[ωB97X-D3(BJ)] product complex of the gas-phase ligand exchange BBr3 + Al(N(CH3)2)3 → BBr2N(CH3)2 + Al(N(CH3)2)2Br, spin-zero state: Al-Br internuclear distance for the bond formed in going from reactants to products = 2.27 angstrom, Mayer bond order (MBO) of the Al–Br bond created during the reaction = 1.13